DFT results

- ordered Mg₀.₅Zn₀.₅Se₀.₅Te₀.₅ in Pmm2, No. 25, biaxially strained by +0.5% in the (001) plane: DFT (PBEsol) hole effective mass (harmonic mean over directions) 0.309 m_e, E_strain 0.186 meV atom⁻¹, average of the two in-plane principal stresses (tension taken as positive) 0.264 GPa
- ZnAl2P2I2 in C2: PW91 hole effective mass (harmonic mean over directions) 0.752 m_e
- CdI₂ (cadmium diiodide), nanosheet: r2SCAN meta-GGA (remark: doubtful) hole effective mass (harmonic mean over directions) 0.719 m_e
- ordered Mg₀.₅Hg₀.₅S in P4̄m2, No. 115: PBE+D4 hole effective mass (harmonic mean over directions) 0.342 m_e
- ordered Sn₀.₅Ge₀.₂₅Si₀.₂₅O₂ in Pmmm, No. 47: DFT (PBE) hole effective mass (harmonic mean over directions) 1.653 m_e
- ordered Cu₃Ta₀.₅Nb₀.₅Se₄ in P4̄2m, No. 111: DFT (PBEsol) hole effective mass (harmonic mean over directions) 0.584 m_e
- Zn₃O₂S in Imm2, No. 44, under 12 GPa pressure: DFT-LDA (remark: doubtful) hole effective mass (harmonic mean over directions) 0.446 m_e
- TiSiO₄ (titanium orthosilicate) in Cmmm, No. 65: PW91 hole effective mass (harmonic mean over directions) 1.903 m_e